Computed values

crystal & space group & system & theory & remark & substitutional energy [eV] \\
\hline
BaPt₂Al₂ & #67 & substitutional Hg impurity at the Al site (4-fold site), 1 in 12 & mBEEF & doubtful: it includes the strain energy of another functional's geometry & 1.05 \\
PtCu₅ & #8 & substitutional Li impurity at the Cu site (site 5 of 5), 1 in 30 & PET-OMat-S (machine-learned potential) & - & -0.59 \\
Cu₃AsS₄ & #121 & substitutional Ir impurity at the As site, 1 in 4 & TM & doubtful: it includes the strain energy of another functional's geometry & 0.48 \\
SrPd2GaSi & P4/nmm & In substituting for Si, 1 in 8 & DFT-PBEsol & - & 0.40 \\
ordered BaMg₂In₀.₅Ga₁.₅ & #115 & substitutional Cd impurity at the Mg site (site 2 of 3), 1 in 16 & AM05 & doubtful: it includes the strain energy of another functional's geometry & -0.16 \\
HfZr₃NbN₅ & #107 & substitutional F impurity at the N site (next to 4 Hf, 1 Nb and 1 Zr), 1 in 25 & SevenNet-l3i5 (machine-learned potential) & - & -0.15 \\
CaRhIn₄ & #51 & substitutional Pb impurity at the In site (next to 2 Ca, 8 In and 2 Rh), 1 in 16 & r²SCAN+rVV10+SOC & doubtful: it includes the strain energy of another functional's geometry & 0.48 \\
super-Cmcm InSb & - & substitutional Ru impurity at the In site (site 1 of 2), 1 in 12 & SG4 & doubtful: it includes the strain energy of another functional's geometry & 1.23 \\
anti-ThCr2Si2-type La₂BiO₂ & - & substitutional Be impurity at the Bi site, 1 in 5 & PET-OMat-S (machine-learned potential) & - & 2.83 \\
LaAgCdP2 & P3m1 & Mg substituting for Ag, 1 in 9 & r²SCAN+rVV10 & doubtful & -0.59 \\
Ta2V3Rh & P63/mmc & Hf substituting for Ta, 1 in 12 & r²SCAN+SOC & - & -0.12 \\
Pd₂Cu₃ & #12 & substitutional Ni impurity at the Pd site, 1 in 12 & DFT-PBEsol & - & 0.40 \\
ZrNiGe half-Heusler & - & substitutional P impurity at the Ge site, 1 in 8 & r²SCAN-L & doubtful: it includes the strain energy of another functional's geometry & -0.15 \\
Ga8Te3S5 & P1 & P substituting for S (site 4 of 5), 1 in 10 & PET-OMat-S+D3(BJ) (machine-learned potential) & - & 1.29 \\
Te₄O₉ & #148 & substitutional Bi impurity at the Te site (6-fold site), 1 in 8 & rev-vdW-DF2 & doubtful & 2.01 \\
In₃Se₄ & #166 & substitutional Hf impurity at the In site (6-fold site), 1 in 12 & rev-vdW-DF2 & doubtful: it includes the strain energy of another functional's geometry & -1.19 \\
Sn5Ge8Si & Cm & Sb substituting for Sn (site 2 of 5), 1 in 15 & PET-OMat-S+D3(BJ) (machine-learned potential) & - & 0.39 \\
Cs2HgSnTe4 & I-42m & In substituting for Hg, 1 in 4 & DFT-HSE06 & doubtful: it includes the strain energy of another functional's geometry & -0.01 \\
ScMnPd6 & P4/mmm & Cu substituting for Mn, 1 in 4 & DFT-r2SCAN & - & 1.32 \\
MgCd₂S₃ & #156 & substitutional Al impurity at the Cd site (site 4 of 4), 1 in 12 & DFT-PBEsol & doubtful & 0.00 \\
chalcopyrite-type ZnGeP₂ & - & substitutional As impurity at the Zn site, 1 in 8 & SevenNet-0+D3(BJ) (machine-learned potential) & - & 0.97 \\
Mg₃N₂ & #206 & substitutional F impurity at the N site (site 1 of 2), 1 in 16 & DFT-r2SCAN & - & -1.13 \\
YAlO3 & Pnma & Cd substituting for Y, 1 in 8 & DFT-HSE06 & doubtful: it includes the strain energy of another functional's geometry & 9.32 \\
Cd₂HgSe₃ & #146 & substitutional Mg impurity at the Cd site (site 2 of 2), 1 in 8 & PET-OMat-S (machine-learned potential) & - & -1.21 \\